Calculated properties

Task: estimate the ωB97M-V/SMD//B3LYP-D4 result for the intermediate in the aqueous cleavage of the Ge-O bond of GeH2(SiH3)-OH (a cluster model of SiGe) by acid hydrolysis with H3O⁺ (3 further explicit waters, etchant at 1 mol/L, associative path; at this point: adduct).
Answer: Ge-O Wiberg bond order (bond to the leaving group) 0.18, intrinsic atomic orbital charge on the central Ge 0.62 e and intrinsic atomic orbital charge on the leaving O -0.73 e

Q: What does ωB97M-V/SMD//B3LYP-D4 give for the third intermediate in the aqueous cleavage of the Ge-O bond of GeF3-OSiH3 (a cluster model of SiGe's oxide) by OH⁻ (3 further explicit waters, etchant at 1 mol/L, associative path; at this point: adduct)?
A: The Ge-O Wiberg bond order (bond to the leaving group) is 0.33, the intrinsic atomic orbital charge on the central Ge is 1.79 e and the intrinsic atomic orbital charge on the leaving O is -0.84 e.

Q: What does ωB97M-V/SMD//B3LYP-D4 give for the intermediate for Ge-O bond breaking in aqueous H3PO4 etching of GeO2 (cluster model Ge(OH)3-OGe(OH)3) (3 further explicit waters, etchant at 1 mol/L, associative path; at this point: adduct)?
A: The Ge-O Wiberg bond order (bond to the leaving group) is 0.69, the intrinsic atomic orbital charge on the central Ge is 1.74 e and the intrinsic atomic orbital charge on the leaving O is -0.93 e.

Task: estimate the ωB97M-V/SMD//B3LYP-D4 result for the third transition state in the aqueous cleavage of the Ge-O bond of GeCl2(OH)-OGeH3 (a cluster model of GeO2) by acid hydrolysis with H3O⁺ (3 further explicit waters, etchant at 1 mol/L, associative path; at this point: H transfer).
Answer: Ge-O Wiberg bond order (bond to the leaving group) 0.44, intrinsic atomic orbital charge on the central Ge 1.45 e and intrinsic atomic orbital charge on the leaving O -0.77 e

Task: estimate the ωB97M-V/SMD//B3LYP-D4 result for the first transition state in the aqueous cleavage of the Ge-O bond of Ge(OH)2F-OSiH3 (a cluster model of SiGe's oxide) by F⁻ (3 further explicit waters, etchant at 1 mol/L, associative path; at this point: Ge-F forms).
Answer: Ge-O Wiberg bond order (bond to the leaving group) 0.75, intrinsic atomic orbital charge on the central Ge 1.82 e, intrinsic atomic orbital charge on the leaving O -0.97 e and Ge-F Wiberg bond order (forming bond) 0.07

Q: What does ωB97M-V/SMD//B3LYP-D4 give for the third transition state in the aqueous cleavage of the Ge-O bond of Ge(OH)F2-OGe(OH)3 (a cluster model of GeO2) by F⁻ (3 further explicit waters, etchant at 1 mol/L, associative path; at this point: 3 H transfers)?
A: The Ge-O Wiberg bond order (bond to the leaving group) is 0.51, the intrinsic atomic orbital charge on the central Ge is 1.77 e and the intrinsic atomic orbital charge on the leaving O is -0.92 e.

Task: estimate the ωB97M-V/SMD//B3LYP-D4 result for the third transition state in the aqueous cleavage of the Ge-O bond of Ge(OGeH3)(OH)2-OGeH3 (a cluster model of GeO2) by water (3 further explicit waters, in pure water, associative path; at this point: H transfer).
Answer: Ge-O Wiberg bond order (bond to the leaving group) 0.58, intrinsic atomic orbital charge on the central Ge 1.70 e and intrinsic atomic orbital charge on the leaving O -0.83 e

Task: estimate the ωB97M-V/SMD//B3LYP-D4 result for the first intermediate in the aqueous cleavage of the Ge-O bond of Ge(OH)3-OSiH3 (a cluster model of SiGe's oxide) by H3PO4 (3 further explicit waters, etchant at 1 mol/L, associative path; at this point: adduct).
Answer: Ge-O Wiberg bond order (bond to the leaving group) 0.62, intrinsic atomic orbital charge on the central Ge 1.74 e and intrinsic atomic orbital charge on the leaving O -1.01 e